formula; symmetry; case; method; result
antifluorite Li₂S(111) surface; -; 16.4 Å thick film; HSE06@PBE; computed band gap 4.40 eV
BPS₃O; P1, No. 1; -; DFT (PBEsol); ε(0) 7.9